DFT results

| Compound | Symmetry | System | Theory | Remark | Result |
|---|---|---|---|---|---|
| Zr3TiN4 | Pmmm, no. 47 | neutral V_{Ti}, calculated in a cell of 32 atoms | PBE | - | average DOS within approximately ±0.4 eV of the Fermi level 0.366 states/eV per atom |
| Zr3Co2Ni2Si5 | Pmm2, no. 25 | Mn_{Co} (next to 6 Si and 2 Zr), doped with 25% manganese | r2SCAN | - | average DOS within approximately ±0.4 eV of the Fermi level 0.344 states/eV per atom |
| AuCo2NiSn4 | P2/m, no. 10 | - | PBEsol | - | average DOS within approximately ±0.4 eV of the Fermi level 0.553 states/eV per atom; energy relative to the composition-weighted average of AuNi3Sn4 and AuCo3Sn4 in their P2/m forms -2.572 meV per atom |
| WTi4C5 | R-3m | P substituting for C (site 2 of 3), 6.67% P | PW91 | - | average DOS within approximately ±0.4 eV of the Fermi level 0.283 states/eV per atom |
| AlB2-type YB2 | - | - | PBE | - | average DOS within approximately ±0.4 eV of the Fermi level 0.327 states/eV per atom |
| Cd3Sb2P4 | P-43m, no. 215 | - | optB88-vdW | - | average DOS within approximately ±0.4 eV of the Fermi level 0.235 states/eV per atom; highest zone-center phonon frequency of the computed cell 256.6 cm-1 |
| CSi3 | P-4m2, no. 115 | neutral V_{C}, calculated in a cell of 32 atoms | LDA | - | average DOS within approximately ±0.4 eV of the Fermi level 0.253 states/eV per atom |
| Ta2ZrPtSe8 | C2, no. 5 | - | optB88-vdW | - | average DOS within approximately ±0.4 eV of the Fermi level 0.514 states/eV per atom |
| SbGaSe2Te | R3m, no. 160 | Pb_{Sb}, sublattice concentration 1/7 | PBE+D3(BJ) | - | average DOS within approximately ±0.4 eV of the Fermi level 0.185 states/eV per atom |
| HfNbGe4 | F222, no. 22 | - | WC | - | average DOS within approximately ±0.4 eV of the Fermi level 0.302 states/eV per atom |
| Nb2CN | Pmm2, no. 25 | neutral H_{i}, calculated in a cell of 32 atoms | PBE | - | average DOS within approximately ±0.4 eV of the Fermi level 0.473 states/eV per atom |
| CoRh3Ag2Cu2 | P1 | - | PBEsol | - | average DOS within approximately ±0.4 eV of the Fermi level 1.054 states/eV per atom; spin polarisation of the electronic states near the Fermi level -20.74 %; maximum atom-resolved spin moment 1.764 Bohr magnetons; energy relative to the composition-weighted average of Co2AgCu and Rh2AgCu in their Cm forms -4.307 meV per atom |
| Co4NiSi10 | P-1, no. 2 | neutral V_{Si} (site 5 of 5), calculated in a cell of 30 atoms | LDA | - | average DOS within approximately ±0.4 eV of the Fermi level 0.347 states/eV per atom |
| NbSSe | P-6m2 | Mo substituting for Nb (next to 6 S), 1 in 8 | PBE+D3(BJ) | - | average DOS within approximately ±0.4 eV of the Fermi level 0.645 states/eV per atom |
| MoTaSTe3 | P3m1, no. 156 | Bi_{Te} (site 3 of 3), doped with 16.7% bismuth | PBE+D3(BJ) | doubtful | average DOS within approximately ±0.4 eV of the Fermi level 0.620 states/eV per atom |
| Ag3Cd | P63/mmc | neutral Ag vacancy, 24-atom cell | r2SCAN | doubtful | average DOS within approximately ±0.4 eV of the Fermi level 0.316 states/eV per atom |